DFT results

Compound	Case	Functional	Remark	Result
amorphous InGaO_x (In/Ga = 1/1)	O atom (bonded to 3 In and 1 Ga; 2.77 Å from the defect) at interstitial H (charge -1; as a hydroxyl; nearest metals Ga at 2.4 Å, In at 2.7 Å, In at 2.8 Å, Ga at 3.0 Å and Ga at 3.1 Å)	HSE06 on r2SCAN geometries	such values missed their lab check; a learned potential made the glass; it may ionize in a larger cell; metals trap two of the electrons, and in HSE06 such forms are almost never as stable as charge +1	¹⁷O quadrupolar coupling constant C_Q -1.44 MHz
amorphous form of InGaZnO4	O atom (neighbours In at 2.08 Å (which has 5 O), In at 2.12 Å (4 O), In at 2.38 Å (4 O); H at 2.25 Å; 2.16 Å from the defect) at an O vacancy with one H 3.5 Å away (charge -1; as H on metal; the missing O was bonded to 3 In and 1 Ga; the metals nearest to the vacant site are In at 1.6 Å, In at 1.8 Å, In at 2.2 Å, Zn at 3.5 Å and Ga at 3.6 Å)	HSE06 on r2SCAN geometries	such values missed their lab check; a learned potential made the glass; metals trap two of the electrons, and in HSE06 such forms are almost never as stable as charge +1	¹⁷O quadrupolar coupling constant C_Q 5.14 MHz; quadrupolar asymmetry parameter ηQ 0.35
amorphous In-Ga-Zn-O (In:Ga:Zn = 2:3:1)	O atom (bonded to 2 In and 2 Ga; 2.69 Å from the defect) at interstitial H (charge -1; as H on metal; nearest metals Ga at 1.5 Å, Ga at 2.5 Å, Ga at 2.7 Å, In at 2.9 Å and In at 3.2 Å)	HSE06 on r2SCAN geometries	such values missed their lab check; a learned potential made the glass; usually not the lowest form at this charge	¹⁷O quadrupolar coupling constant C_Q 3.84 MHz
amorphous In-Ga-Zn oxide (In:Ga:Zn = 4:1:1)	O atom (bonded to 3 In and 1 Ga; 3.37 Å from the defect) at an O vacancy (charge +2; the missing O was bonded to 3 In; nearest metals In at 2.3 Å, In at 2.4 Å, In at 2.8 Å, In at 3.6 Å and In at 3.6 Å)	HSE06 on r2SCAN geometries	such values missed their lab check; a learned potential made the glass; includes a lasting rearrangement of the glass; the sign means little, as η is near 1	¹⁷O quadrupolar coupling constant C_Q -3.97 MHz
amorphous In-Ga oxide (In:Ga = 2:1)	O atom (bonded to 1 In and 2 Ga; 3.73 Å from the defect) at interstitial H (charge +1; as a hydroxyl; nearest metals In at 2.3 Å, In at 2.6 Å, In at 2.7 Å, In at 2.7 Å and Ga at 3.0 Å)	HSE06 on r2SCAN geometries	such values missed their lab check; a learned potential made the glass	¹⁷O quadrupolar coupling constant C_Q 5.40 MHz
amorphous GaZnO_x (Ga/Zn = 5/1)	O atom (neighbours Ga at 1.87 Å (which has 4 O), Ga at 1.88 Å (5 O), Ga at 1.89 Å (4 O); 2.45 Å from the defect) at an O vacancy (charge 0; the missing O was bonded to 2 Ga and 1 Zn; nearest metals Ga at 1.3 Å, Zn at 1.8 Å, Ga at 2.4 Å, Ga at 2.9 Å and Zn at 3.5 Å)	LAK on r2SCAN geometries	such values missed their lab check; a learned potential made the glass	¹⁷O quadrupolar coupling constant C_Q 4.83 MHz; quadrupolar asymmetry parameter ηQ 0.54
amorphous InGaO_x (In/Ga = 3/1)	O atom (bonded to 3 In and 1 Ga; 3.33 Å from the defect) at interstitial H (charge -1; as a hydroxyl; nearest metals In at 2.6 Å, In at 2.6 Å, In at 2.7 Å, In at 2.7 Å and In at 3.1 Å)	HSE06 on r2SCAN geometries	such values missed their lab check; a learned potential made the glass; metals trap two of the electrons, and in HSE06 such forms are almost never as stable as charge +1; includes a lasting rearrangement of the glass	¹⁷O quadrupolar coupling constant C_Q 2.22 MHz
amorphous In-Ga-Zn-O (In:Ga:Zn = 2:1:3)	O atom (bonded to 2 In and 2 Zn at 1.94 to 2.24 Å), sample 4, generated by quenching, no defect introduced	r2SCAN	such values missed their lab check; a learned potential made the glass	¹⁷O quadrupolar coupling constant C_Q 2.25 MHz; quadrupolar asymmetry parameter ηQ 0.62
amorphous InZnO_x (In/Zn = 2/1)	O atom (bonded to 3 In; 1.93 Å from the defect) at interstitial H (charge -1; as a hydroxyl; nearest metals Zn at 2.4 Å, Zn at 2.5 Å, In at 2.7 Å, In at 2.8 Å and In at 3.0 Å)	HSE06 on r2SCAN geometries	such values missed their lab check; a learned potential made the glass; metals trap two of the electrons, and in HSE06 such forms are almost never as stable as charge +1; includes a lasting rearrangement of the glass	¹⁷O quadrupolar coupling constant C_Q 3.60 MHz
amorphous In-Ga-Zn oxide (In:Ga:Zn = 10:1:1)	O atom (bonded to 3 In and 1 Zn; 3.42 Å from the defect) at an O vacancy holding one H (charge -1; as H on metal; the missing O was bonded to 4 In; nearest metals In at 1.7 Å, In at 1.9 Å, In at 2.6 Å, In at 2.6 Å and In at 4.0 Å)	HSE06 on r2SCAN geometries	such values missed their lab check; a learned potential made the glass; it may ionize in a larger cell; metals trap two of the electrons, and in HSE06 such forms are almost never as stable as charge +1	¹⁷O quadrupolar coupling constant C_Q 3.06 MHz
amorphous In-Ga-Zn-O (In:Ga:Zn = 1:4:1)	O atom (of a hydroxyl; neighbours Ga at 2.08 Å (which has 5 O), Ga at 2.12 Å (5 O), In at 2.28 Å (3 O); H at 0.974 Å; 0.97 Å from the defect) at interstitial H (charge -1; as a hydroxyl; nearest metals Ga at 2.4 Å, Ga at 2.5 Å, In at 2.5 Å, Ga at 3.3 Å and Ga at 3.5 Å)	LAK on r2SCAN geometries	such values missed their lab check; a learned potential made the glass; the structure isn't a minimum in HSE06; metals trap two of the electrons, and in HSE06 such forms are almost never as stable as charge +1; includes a lasting rearrangement of the glass	¹⁷O quadrupolar coupling constant C_Q -6.89 MHz; quadrupolar asymmetry parameter ηQ 0.12
amorphous InGaO_x (In/Ga = 1/2)	O atom (bonded to 3 Ga; 3.75 Å from the defect) at interstitial H (charge -1; as H on metal; nearest metals Ga at 1.8 Å, In at 2.0 Å, In at 2.7 Å, Ga at 3.2 Å and In at 3.4 Å)	r2SCAN	such values missed their lab check; a learned potential made the glass; usually not the lowest form at this charge	¹⁷O quadrupolar coupling constant C_Q 4.58 MHz; quadrupolar asymmetry parameter ηQ 0.29
amorphous In-Ga-Zn oxide (In:Ga:Zn = 3:1:1)	O atom (bonded to 1 In and 2 Ga; 2.69 Å from the defect) at an O vacancy holding one H (charge +1; as H on metal; the missing O was bonded to 2 In, 1 Ga and 1 Zn; nearest metals Ga at 1.8 Å, Zn at 2.3 Å, In at 2.6 Å, In at 2.9 Å and In at 3.1 Å)	r2SCAN	such values missed their lab check; a learned potential made the glass	¹⁷O quadrupolar coupling constant C_Q 4.86 MHz; quadrupolar asymmetry parameter ηQ 0.54
amorphous GaZnO_x (Ga/Zn = 2/1)	O atom (bonded to 1 Ga and 3 Zn at 1.89 to 2.14 Å), sample 4, generated by quenching, no defect introduced	HSE06 on r2SCAN geometries	such values missed their lab check; a learned potential made the glass	¹⁷O quadrupolar coupling constant C_Q 2.90 MHz
amorphous In-Ga-Zn oxide (In:Ga:Zn = 1:2:1)	O atom (bonded to 2 Ga and 1 Zn; to 3 Ga and 1 Zn without the defect; 2.26 Å from the defect) at an O vacancy (charge +2; the missing O was bonded to 1 In, 2 Ga and 1 Zn; nearest metals In at 2.2 Å, Ga at 2.3 Å, Ga at 2.3 Å, Zn at 2.4 Å and Ga at 3.2 Å)	r2SCAN	such values missed their lab check; a learned potential made the glass; includes a lasting rearrangement of the glass	¹⁷O quadrupolar coupling constant C_Q 5.37 MHz; quadrupolar asymmetry parameter ηQ 0.31
amorphous InGaO_x (In/Ga = 1/5)	O atom (bonded to 3 Ga; 2.84 Å from the defect) at an O vacancy with two H 4.2 and 7.2 Å away (charge +2; as one H on metal and a hydroxyl; the missing O was bonded to 3 Ga; the metals nearest to the vacant site are Ga at 1.9 Å, Ga at 2.2 Å, Ga at 2.3 Å, Ga at 3.0 Å and Ga at 3.0 Å)	HSE06 on r2SCAN geometries	such values missed their lab check; a learned potential made the glass	¹⁷O quadrupolar coupling constant C_Q 5.78 MHz
amorphous In-Zn oxide (In:Zn = 1:2)	O atom (bonded to 2 In and 1 Zn; 3.19 Å from the defect) at an O vacancy with one H 2.5 Å away (charge -1; as H on metal; the missing O was bonded to 1 In and 3 Zn; the metals nearest to the vacant site are In at 1.6 Å, Zn at 1.8 Å, Zn at 1.8 Å, Zn at 2.1 Å and In at 3.4 Å)	HSE06 on r2SCAN geometries	such values missed their lab check; a learned potential made the glass; it may ionize in a larger cell; metals trap two of the electrons, and in HSE06 such forms are almost never as stable as charge +1	¹⁷O quadrupolar coupling constant C_Q 2.73 MHz
amorphous In-Ga-Zn-O (In:Ga:Zn = 5:1:6)	O atom (bonded to 3 In and 1 Zn; 3.72 Å from the defect) at an O vacancy (charge +2; the missing O was bonded to 1 In, 1 Ga and 2 Zn; nearest metals Zn at 1.9 Å, Zn at 2.2 Å, Ga at 2.4 Å, In at 2.6 Å and Zn at 3.1 Å)	r2SCAN	such values missed their lab check; a learned potential made the glass	¹⁷O quadrupolar coupling constant C_Q 2.33 MHz; quadrupolar asymmetry parameter ηQ 0.68
amorphous form of In2O3	O atom (bonded to 4 In; 2.73 Å from the defect) at an O vacancy holding one H (charge +1; as H on metal; the missing O was bonded to 4 In; nearest metals In at 1.9 Å, In at 2.2 Å, In at 2.2 Å, In at 2.7 Å and In at 3.4 Å)	LAK on r2SCAN geometries	such values missed their lab check; a learned potential made the glass	¹⁷O quadrupolar coupling constant C_Q -1.14 MHz
amorphous InZnO_x (In/Zn = 1/3)	O atom (bonded to 3 In and 1 Zn; 2.78 Å from the defect) at interstitial H (charge -1; as a hydroxyl; nearest metals In at 2.4 Å, In at 2.5 Å, Zn at 2.6 Å, Zn at 2.8 Å and In at 3.0 Å)	r2SCAN	such values missed their lab check; a learned potential made the glass; it may ionize in a larger cell; metals trap two of the electrons, and in HSE06 such forms are almost never as stable as charge +1	¹⁷O quadrupolar coupling constant C_Q 4.26 MHz; quadrupolar asymmetry parameter ηQ 0.58
amorphous In-Ga-Zn oxide (In:Ga:Zn = 1:1:2)	O atom (bonded to 1 In, 1 Ga and 1 Zn; 3.53 Å from the defect) at an O vacancy (charge +2; the missing O was bonded to 4 In; nearest metals In at 2.3 Å, In at 2.4 Å, In at 2.4 Å, Zn at 2.8 Å and In at 3.3 Å)	r2SCAN	such values missed their lab check; a learned potential made the glass; includes a lasting rearrangement of the glass	¹⁷O quadrupolar coupling constant C_Q 4.48 MHz; quadrupolar asymmetry parameter ηQ 0.59
amorphous In-Ga-Zn-O (In:Ga:Zn = 3:2:1)	O atom (bonded to 2 In, 1 Ga and 1 Zn; 3.08 Å from the defect) at an O vacancy (charge +2; the missing O was bonded to 2 In, 1 Ga and 1 Zn; nearest metals In at 2.3 Å, In at 2.3 Å, Ga at 2.3 Å, Zn at 2.4 Å and Ga at 3.6 Å)	r2SCAN	such values missed their lab check; a learned potential made the glass; includes a lasting rearrangement of the glass	¹⁷O quadrupolar coupling constant C_Q -3.04 MHz; quadrupolar asymmetry parameter ηQ 0.69
amorphous GaZnO_x (Ga/Zn = 1/1)	O atom (bonded to 1 Ga and 3 Zn; 3.59 Å from the defect) at an O vacancy (charge 0; the missing O was bonded to 2 Ga and 1 Zn; nearest metals Ga at 1.7 Å, Zn at 1.9 Å, Ga at 2.9 Å, Ga at 3.0 Å and Ga at 3.6 Å)	r2SCAN	such values missed their lab check; a learned potential made the glass; includes a lasting rearrangement of the glass	¹⁷O quadrupolar coupling constant C_Q -3.69 MHz; quadrupolar asymmetry parameter ηQ 0.69
amorphous Ga-Zn oxide (Ga:Zn = 1:2)	O atom (bonded to 4 Zn; 3.05 Å from the defect) at an O vacancy (charge 0; the missing O was bonded to 4 Zn; nearest metals Zn at 1.4 Å, Zn at 1.4 Å, Zn at 1.7 Å, Zn at 3.1 Å and Zn at 3.4 Å)	r2SCAN	such values missed their lab check; a learned potential made the glass	¹⁷O quadrupolar coupling constant C_Q 1.54 MHz; quadrupolar asymmetry parameter ηQ 0.54
amorphous Ga-Zn oxide (Ga:Zn = 1:5)	O atom (bonded to 5 Zn at 2.00 to 2.31 Å), defect-free, quenched sample 5	r2SCAN	such values missed their lab check; a learned potential made the glass	¹⁷O quadrupolar coupling constant C_Q 4.53 MHz; quadrupolar asymmetry parameter ηQ 0.16
amorphous InZnO_x (In/Zn = 1/1)	O atom (bonded to 2 In and 1 Zn; 1.64 Å from the defect) at an O vacancy holding two H (charge +2; as one H on metal and a hydroxyl; the missing O was bonded to 3 In; nearest metals In at 1.9 Å, In at 2.3 Å, In at 2.7 Å, Zn at 3.3 Å and Zn at 3.4 Å)	LAK on r2SCAN geometries	such values missed their lab check; a learned potential made the glass; includes a lasting rearrangement of the glass	¹⁷O quadrupolar coupling constant C_Q 2.43 MHz
amorphous In-Ga-Zn oxide (In:Ga:Zn = 1:3:2)	O atom (bonded to 2 Ga and 1 Zn; 3.84 Å from the defect) at an O vacancy with one H 3.8 Å away (charge -1; as H on metal; the missing O was bonded to 3 Ga; the metals nearest to the vacant site are Ga at 1.4 Å, In at 2.1 Å, Zn at 2.4 Å, Ga at 3.3 Å and Ga at 3.4 Å)	LAK on r2SCAN geometries	such values missed their lab check; a learned potential made the glass; metals trap two of the electrons, and in HSE06 such forms are almost never as stable as charge +1	¹⁷O quadrupolar coupling constant C_Q 5.59 MHz
amorphous In-Zn oxide (In:Zn = 1:5)	O atom (bonded to 4 Zn; 2.20 Å from the defect) at interstitial H (charge -1; as a hydroxyl; nearest metals Zn at 2.2 Å, Zn at 2.3 Å, Zn at 2.4 Å, Zn at 2.4 Å and Zn at 2.5 Å)	r2SCAN	such values missed their lab check; a learned potential made the glass; metals trap two of the electrons, and in HSE06 such forms are almost never as stable as charge +1; includes a lasting rearrangement of the glass	¹⁷O quadrupolar coupling constant C_Q -2.74 MHz; quadrupolar asymmetry parameter ηQ 0.50
amorphous In-Ga-Zn oxide (In:Ga:Zn = 2:1:2)	O atom (bonded to 2 Ga and 2 Zn; 2.98 Å from the defect) at an O vacancy holding one H (charge +1; as H on metal; the missing O was bonded to 2 In and 1 Zn; nearest metals In at 2.0 Å, Zn at 2.1 Å, In at 2.1 Å, Zn at 2.9 Å and Ga at 3.6 Å)	LAK on r2SCAN geometries	such values missed their lab check; a learned potential made the glass	¹⁷O quadrupolar coupling constant C_Q -2.42 MHz
amorphous In-Ga-Zn-O (In:Ga:Zn = 2:2:1)	O atom (bonded to 2 In and 1 Ga; 3.91 Å from the defect) at interstitial H (charge +1; as a hydroxyl; nearest metals In at 2.7 Å, Zn at 2.9 Å, In at 3.0 Å, Zn at 3.0 Å and In at 3.0 Å)	HSE06 on r2SCAN geometries	such values missed their lab check; a learned potential made the glass; includes a lasting rearrangement of the glass	¹⁷O quadrupolar coupling constant C_Q 5.93 MHz
amorphous form of Ga2O3	O atom (bonded to 3 Ga; 3.65 Å from the defect) at an O vacancy holding one H (charge -1; as H on metal; the missing O was bonded to 3 Ga; nearest metals Ga at 1.4 Å, Ga at 1.5 Å, Ga at 2.6 Å, Ga at 2.8 Å and Ga at 3.4 Å)	r2SCAN	such values missed their lab check; a learned potential made the glass; the structure isn't a minimum in HSE06; metals trap two of the electrons	¹⁷O quadrupolar coupling constant C_Q 6.49 MHz; quadrupolar asymmetry parameter ηQ 0.26